With PET-OMat-S (machine-learned potential), we obtain for monoclinic CaYS2 (C2/m, no. 12) a bulk modulus of 71 GPa.